compound; case; theory; remark; shortest bond length Sn-N [Å]; longest bond length Sn-N [Å]; bond length Sn-Ta (to the surface) [Å]; height above the adsorbate-free surface's top heavy atom [Å]
clean, distorted cubic TaN(100) surface; "Sn atom (in C6H18N3Sn; bonded to 3 N, and to Ta of the surface) of reacted Sn(NMe2)4 (split into C6H18N3Sn (on Ta) and C2H6N (on Ta)), coverage = 0.65/nm2"; r²SCAN+rVV10; "the thin slab distorts; the surface is metastable, as it has a lower form; other products may be lower"; 2.05; 2.28; 2.82; 1.9